[LAK] orthorhombic Sr4TiGeO8 (space group Cmmm) (remark: doubtful): CBM effective mass = 1.86 mₑ
[r²SCAN+D3(BJ)] GaS (space group R-3m): CBM effective mass = 0.51 mₑ
[LDA] Cs2AgBiBr6 (space group Fm-3m), +1.2% biaxial strain in the (001) plane: CBM effective mass = 0.27 mₑ
[LDA] monoclinic ordered In0.6Sc0.4N (space group C2/m), +1% uniaxial strain along [001]: CBM effective mass = 0.18 mₑ